Calculated properties

| Crystal | System | Functional | Remark | log10(k1/s⁻¹), forward step, T = 200 °C | log10(k1/s⁻¹), forward step, T = 300 °C | log10(k1/s⁻¹), forward step, T = 400 °C | log10(sr) at 300 °C, with sr the reactive sticking coefficient without blocking by the layer |
|---|---|---|---|---|---|---|---|
| reaction Ru(C2H5)Cp(CO)2* → Ru(cyclo[CCHCHCHCH])(C2H5)(CO)2* + H* on Ru(0001) precovered with 5.0 C2H5 per nm² | cell cross-section 1.59 nm^2 | harmonic transition-state theory on rev-vdW-DF2 | this method missed its lab check on clean surfaces' barriers; the layer rearranges into a higher form than its reference, and a lower one may exist; the search may have missed a lower arrangement of the layer; may be too fast, as any rise to the separated fragments isn't counted | 9.6 | 10.2 | 10.7 | -1.3 |